First-principles data

We ran r2SCAN on HSE06 geometries on K on Al's site in wurtzite AlN (P63mc) (charge -1, spin 1/2, about Cs symmetry, nucleus: Al with 4 N at 1.87 to 1.90 Å, 4.48 Å from the atom with the most spin, mean of 2 alike) (remark: the isotropic part lacks core polarization) and found that its ²⁷Al Fermi contact coupling A_iso is 4.32 MHz and its axial part b of the aluminum-27 hyperfine interaction (A∥ = A_iso + 2b) is 1.61 MHz.
When Y on Al's site next to a vacancy of O in alpha-Al2O3 (R-3c) (charge +1, spin 1/2, about C1 symmetry, nucleus: Al with 5 O at 1.75 to 1.97 Å, 3.83 Å from the atom with the most spin) is calculated with r2SCAN on HSE06 geometries (remark: the isotropic part lacks core polarization), the ²⁷Al Fermi contact coupling A_iso is 24.4 MHz and the axial part b of the aluminum-27 hyperfine interaction (A∥ = A_iso + 2b) is 4.80 MHz.